Computed values

compound & case & theory & remark & isotropic ¹⁷⁷Hf hyperfine coupling a [MHz] & axial ¹⁷⁷Hf hyperfine coupling b (A∥ = a + 2b) [MHz] \\
\hline
m-hafnium(IV) oxide & tantalum interstitial, charge 0, spin 1/2, about C1 symmetry, nucleus: Hf with 7 O at 2.03 to 2.26 Å, 5.19 Å from the atom with the most spin & HSE06 hybrid DFT & hardly checked against measurements for such a metal; the orbital term is left out, and may be large; the isotropic part lacks core polarization & 11.0 & 0.47 \\